DFT results

Within optB88-vdW//rev-vdW-DF2, the reaction Ir(acac)(CO)2* → Ir(CH3C(O)CHC(CH2)O)(CO)2* + H* on Si-terminated IrSi(011) (axes b < a < c) (acac: acetylacetonate) (remark: the same calculation in rev-vdW-DF2 missed its lab check) is found to have an activation barrier from the adsorbed reactant of 0.45 eV and an energy of the transition state relative to the gas-phase reactant of -2.19 eV. CHOH* → COH* + H* on the Si-terminated (10-11) surface of hexagonal MoSi2 was studied in optB88-vdW//rev-vdW-DF2 (remark: the same calculation in rev-vdW-DF2 missed its lab check; the barrier may be too low, as DFT didn't follow the whole path), where its activation barrier from the adsorbed reactant equals 0.79 eV. Me-amd* + BH* formation from BHN(C(CH3)(NCH3))(CH3)* on a (0001)-oriented Ru surface (Me-amd: N,N'-dimethylacetamidinate) was studied in rev-vdW-DF2 (remark: this method missed its lab check), where its activation barrier from the adsorbed reactant equals 1.11 eV. cleavage of the Al–CH3CH(CH2)CH3 bond in adsorbed Al(CH3CH(CH2)CH3)Cl2, yielding AlCl2* + CH3CH(CH2)CH3*, on Al/Ir-terminated IrAl(110) was studied in RPBE//rev-vdW-DF2 (remark: an earlier saddle may be higher), where its activation barrier from the adsorbed reactant equals 0.18 eV and its energy of the transition state relative to the gas-phase reactant equals -0.59 eV. the reaction NH* → H* + N* on Si-terminated TaSi2(10-12) was studied in rev-vdW-DF2 (remark: this method missed its lab check; the surface itself rearranges), where its activation barrier from the adsorbed reactant equals 1.46 eV. Rh–hfac bond cleavage on Rh(111) (Rh(hfac)(CO)* → Rh(CO)* + hfac*) (hfac: hexafluoroacetylacetonate) was studied in optB88-vdW//rev-vdW-DF2 (remark: the same calculation in rev-vdW-DF2 missed its lab check), where its activation barrier from the adsorbed reactant equals 0.72 eV. Within optB88-vdW//rev-vdW-DF2, the reaction Ti(CH3CH(CH3)O)(NH3)* → Ti(CH3CH(CH3)O)* + NH3* on N/Ti-terminated TiN(100) (remark: the same calculation in rev-vdW-DF2 missed its lab check) is found to have an activation barrier from the adsorbed reactant of 0.70 eV. Within RPBE//rev-vdW-DF2, *CH2CHCH(CH2)O → *CH2CH(O)CHCH + *H over Ir(111) is found to have an activation barrier from the adsorbed reactant of 0.62 eV.